Calculated properties

At the r2SCAN+U level, cubic perovskite MnKCl3 shows an average K Bader charge of 0.90 e, an average Mn Bader charge of 1.47 e and an average Cl Bader charge of -0.79 e. According to r²SCAN, Ag2ScSr (#123) has an average Sr Bader charge of 1.25 e, an average Sc Bader charge of 1.53 e and an average Ag Bader charge of -1.39 e.